## hexagonal C40 Si$_{2}$Ti (11$\bar{2}$0) surface, 3.9 Å thick
HISS results
calculated band gap: 0.00 eV
expt.: bulk Si2Ti (face-centred orthorhombic, Fddd): band gap 0 eV (a metal, no gap)

## GaMgSc (10$\bar{1}$0) surface [P6$_{3}$/mmc], 12.3 Å thick
SCAN+rVV10 results
remark: doubtful
density of states within about 0.2 eV of the Fermi level: 0.798 states/eV per atom

## Ba$_{2}$MgSi$_{4}$Zn$_{3}$ [P$\bar{4}$m2], Li substitutional on Zn (4-fold site), 1/12 substitution
PET-OMat-S (machine-learned potential) results
substitution energy: 0.08 eV

## AlAsB$_{3}$N$_{3}$ [Pm], neutral missing N atom (site 2 of 3), 32-atom cell, chemical potentials of the pure elements
MS-B86bl results
remark: doubtful: it includes the strain energy of another functional's geometry
formation energy: 3.04 eV